Q: What does r²SCAN give for NH4Mg3AlSi3O10(OH)2 (space group P2_1, monoclinic)?
A: The magnetic moment is 0.00 μB per atom.

Q: What does r²SCAN give for TaAu2 (space group Cmcm)?
A: The magnetic moment is 0.00 μB per atom.

Q: What does r2SCAN+rVV10 give for ZrNb2S6 (space group P6_3/mcm, hexagonal) (remark: the magnetic order is undecided)?
A: The magnetic moment is 0.22 μB per atom.

Q: What does r2SCAN+rVV10 give for CsK2Sc9Te12 (space group P-31m, trigonal)?
A: The magnetic moment is 0.00 μB per atom.